Simulation summary

## tetragonal AgCu₂NbSe₄ (P4̄2m)
r2SCAN+rVV10 results
Ag phonon band center: 90 cm⁻¹
Cu phonon band center: 142 cm⁻¹
Nb phonon band center: 226 cm⁻¹
Se phonon band center: 161 cm⁻¹

## tetragonal BaSr₂Fe₂O₆ (I4/mmm)
r2SCAN+U results
Ba phonon band center: 114 cm⁻¹
Sr phonon band center: 134 cm⁻¹
Fe phonon band center: 267 cm⁻¹
O phonon band center: 357 cm⁻¹

## tetragonal CeNF (P4/nmm)
r2SCAN results
Ce phonon band center: 158 cm⁻¹
N phonon band center: 439 cm⁻¹
F phonon band center: 233 cm⁻¹

## Rb2CO3 (P21/c)
r2SCAN results
Rb phonon band center: 84 cm⁻¹
C phonon band center: 982 cm⁻¹
O phonon band center: 446 cm⁻¹

## trigonal Sr₃As₂ (P3̄m1)
r2SCAN+rVV10 results
Sr phonon band center: 105 cm⁻¹
As phonon band center: 125 cm⁻¹

## K2NiP2 (Cmcm)
r2SCAN results
K phonon band center: 110 cm⁻¹
Ni phonon band center: 172 cm⁻¹
P phonon band center: 250 cm⁻¹

## monoclinic ZrNF (P2₁/c)
r2SCAN results
Zr phonon band center: 227 cm⁻¹
N phonon band center: 559 cm⁻¹
F phonon band center: 262 cm⁻¹

## orthorhombic ordered Mg₀.₅Zn₀.₅Se (Pmc2₁)
r2SCAN+rVV10 results
Mg phonon band center: 255 cm⁻¹
Zn phonon band center: 143 cm⁻¹
Se phonon band center: 147 cm⁻¹